Within PBEsol, diffusion of the interstitial H in bulk NiSi2 (remark: the same calculation in r2SCAN missed its lab check) is found to have an activation energy for migration of 0.41 eV.

Sb interstitial migration in cubic zirconium mononitride (ZrN) in Fm$\bar{3}$m, No. 225 was studied in r2SCAN (remark: not checked against measurements), where its activation energy for migration in three dimensions equals 3.26 eV, its dissolution energy of Sb at the rate-limiting saddle point (reference: bulk antimony) equals 15.16 eV, its energy cost of the true interstitial over the most stable form, where it replaces a host atom on its site equals 3.08 eV and its E$_{m}$ for the direct interstitial mechanism, solute never residing on a host site equals 0.22 eV.

Within r2SCAN, vacancy-mediated La diffusion in cubic ruthenium aluminide (RuAl) in Pm$\bar{3}$m, No. 221 (from substitutional La on the Ru sublattice plus an Ru vacancy, the most stable pair having La on an Al site) (remark: not checked against measurements; an upper bound; activation energies built on it missed their lab check) is found to have an activation energy for migration in three dimensions of 2.86 eV and a highest saddle-point energy for solute jumps, relative to the most stable solute–vacancy pair of 1.77 eV.

diffusion of the pair of substitutional Pd and a vacancy on Al sites in bulk L12 Al3Sc was studied in RPBE (remark: not checked against measurements), where its activation energy for migration equals 1.21 eV.

Vacancy-mediated Nb diffusion in hexagonal tantalum disilicide (TaSi$_{2}$) in P6$_{2}$22, No. 180 (Ta-site substitutional–vacancy pair, vacancy also on the Ta site) was studied in optB86b-vdW on r2SCAN geometries (remark: not checked against measurements; an upper bound; activation energies built on it missed their lab check), where its migration barrier E$_{m}$ (∥ [001]) equals 5.37 eV, its upper bound on the migration barrier for three-dimensional diffusion equals 5.39 eV and its highest saddle-point energy for solute jumps, relative to the most stable solute–vacancy pair equals 5.18 eV.

Vacancy-mediated Rh diffusion in orthorhombic dimolybdenum carbide (Mo$_{2}$C) in Pbcn, No. 60 (Mo-site substitution plus Mo vacancy, a < c < b cell convention) was studied in PBEsol on r2SCAN geometries (remark: not checked against measurements; activation energies built on it missed their lab check), where its migration barrier E$_{m}$ (∥ [001]) equals 2.90 eV, its upper bound on E$_{m}$ for in-plane migration in (010) equals 2.93 eV and its upper bound on the migration barrier for three-dimensional diffusion equals 2.98 eV.

Within optB86b-vdW on r2SCAN geometries, Pd interstitial migration in hexagonal molybdenum phosphide (MoP) in P$\bar{6}$m2, No. 187 (remark: not checked against measurements) is found to have a migration barrier E$_{m}$ (∥ [001]) of 1.83 eV, an activation energy for migration in three dimensions of 1.87 eV and a dissolution energy of Pd at the rate-limiting saddle point (reference: bulk palladium) of 6.84 eV.

Within PBEsol on r2SCAN geometries, vacancy-mediated Cr diffusion in hexagonal niobium diboride (NbB$_{2}$) in P6/mmm, No. 191 (Nb-site substitutional–vacancy pair, vacancy also on the Nb site) (remark: not checked against measurements; activation energies built on it missed their lab check) is found to have a barrier to migration parallel to the (001) plane of 5.45 eV, an upper bound on the migration barrier for three-dimensional diffusion of 8.42 eV and a highest saddle-point energy for solute jumps, relative to the most stable solute–vacancy pair of 3.14 eV.

Ti interstitial migration in tetragonal Nb$_{4}$N$_{3}$ in I4/mmm, No. 139 was studied in r2SCAN (remark: not checked against measurements), where its barrier to migration parallel to the (001) plane equals 1.92 eV, its activation energy for migration in three dimensions equals 3.07 eV and its dissolution energy of Ti at the rate-limiting saddle point (reference: bulk titanium) equals 7.54 eV.

Within HSE06, Br interstitial migration in ZB gallium(III) arsenide (path: the lowest for long-range travel, charge +1) is found to have a migration energy barrier of 1.10 eV.

V migration by the vacancy mechanism in ScAl in Pm-3m (on Sc's site, paired with a vacancy of Sc) was studied in PBEsol on r2SCAN geometries (remark: not checked against measurements; the whole cell distorts, so it may depend on the cell's size; an upper bound; activation energies built on it missed their lab check), where its activation energy for migration in three dimensions equals 1.58 eV and its highest saddle-point energy for solute jumps, relative to the most stable solute–vacancy pair equals 1.54 eV.

Li interstitial migration in trigonal tantalum hemicarbide (Ta$_{2}$C) in P$\bar{3}$m1, No. 164 was studied in PBEsol on r2SCAN geometries (remark: not checked against measurements), where its barrier to migration parallel to the (001) plane equals 2.62 eV, its upper bound on the migration barrier for three-dimensional diffusion equals 3.55 eV and its dissolution energy of Li at the rate-limiting saddle point (reference: bulk lithium) equals 6.11 eV.